crystal & symmetry & case & method & remark & formation energy from the elements [eV atom⁻¹] & measured \\
\hline
CoHfSi & P4/nmm & - & BEEF-vdW & doubtful: it includes the strain energy of another functional's geometry & -0.78 & - \\
EuKNaNbO$_5$ & P4/nmm & - & MACE-MPA-0+D3(BJ) (machine-learned potential) & - & -2.65 & - \\
C$_2$Hf$_3$Si & P6$_3$/mmc & - & PET-MAD-S 1.6 (machine-learned potential) & - & -0.98 & - \\
TiSnPtS4Se2 & Cm & - & r2SCAN+D3(BJ) & - & -0.80 & - \\
CdMgS$_3$Zn & P6$_3$mc & - & DFT-PBEsol & - & -0.94 & - \\
Ag$_2$Au$_2$GeSb$_3$ & P4/mmm & - & PET-OMat-S (machine-learned potential) & - & 0.13 & - \\
IPtSr$_2$ & P2$_1$/m & - & DFT-PBEsol & - & -1.16 & - \\
AgCa$_2$MgSr$_2$ & P$\bar{1}$ & - & PET-OMat-S (machine-learned potential) & - & -0.12 & - \\
Ag3Sn & Cmcm & - & AM05 & doubtful: it includes the strain energy of another functional's geometry & 0.02 & Ag3Sn (Pmmn): formation enthalpy -16.8 kJ/mol (298 K) \\
Ag2Cu3 & P4/mmm & - & r2SCAN+SOC & doubtful: it includes the strain energy of another functional's geometry & 0.07 & - \\
Cu$_2$GePd$_6$ & C2/m & - & r2SCAN+SOC & - & -0.22 & - \\
Al$_4$Ga$_3$InN$_8$ & Cm & - & DFT-PBEsol & doubtful: it relaxed to a cell whose proportions differ from the given one's by over 8% & -0.96 & - \\
Au$_{10}$Pd$_3$W$_2$Zn & Amm2 & - & MACE-MPA-0 (machine-learned potential) & - & 0.15 & - \\
LaO$_6$SbSn & P$\bar{3}$1m & - & SevenNet-0 (machine-learned potential) & - & -2.16 & - \\
Hf$_3$S$_2$Se$_6$Zr & Pm & 2D sheet, 1 layer & PET-MAD-S 1.6+D3(BJ) (machine-learned potential) & - & -1.56 & - \\
KAs2 & C2/m & - & DFT (LDA) & doubtful: it includes the strain energy of another functional's geometry & -0.32 & KAs2 (phase not stated): formation enthalpy -0.4394 eV/atom (298 K) \\
Rh$_2$ScSi$_2$ & I4/mmm & - & DFT (LDA) & - & -1.08 & - \\
Ta2SbO7F & Cmmm & - & DFT (LDA) & - & -2.84 & - \\
Ag$_4$CoCu$_3$ & P3m1 & - & DFT-r2SCAN & doubtful: it includes the strain energy of another functional's geometry & 0.21 & - \\
ScAl2Te4 & Imma & - & BEEF-vdW & doubtful: it includes the strain energy of another functional's geometry & -0.58 & - \\
C$_3$Ge$_2$Si$_2$Sn & P1 & - & OFR2 & - & 0.34 & - \\
BaCaNSbZn & P2$_1$/m & - & DFT-r2SCAN & - & -0.94 & - \\
AgTaZr & P4/nmm & - & PET-OMat-S (machine-learned potential) & - & -0.07 & - \\
CdS$_3$Zn$_2$ & R3m & - & vdW-DF2 & doubtful: it includes the strain energy of another functional's geometry & -0.84 & - \\
Co$_{10}$MoSi$_8$W & I4/mmm & - & MACE-MPA-0 (machine-learned potential) & - & -0.41 & - \\
Co$_4$FePd$_4$Pt & Pmm2 & - & PET-OMat-S (machine-learned potential) & - & 0.00 & - \\
LaNi$_3$Zn$_2$ & Cmcm & - & MACE-MPA-0 (machine-learned potential) & - & -0.30 & - \\
Br$_5$ClRb$_2$Zr & I4mm & - & DFT-HSE06 & - & -1.89 & - \\
InSe$_4$Y$_5$ & I4/m & - & DFT-HSE06 & doubtful: it includes the strain energy of another functional's geometry & -1.72 & - \\
Ag$_2$O$_4$Sc & I4$_1$/a & - & SevenNet-0 (machine-learned potential) & - & -1.26 & - \\
Li4Si2TeSe4S & Cm & - & DFT-PBEsol & - & -0.82 & - \\
AsRhS & P2$_1$3 & - & MACE-MPA-0 (machine-learned potential) & - & -0.62 & - \\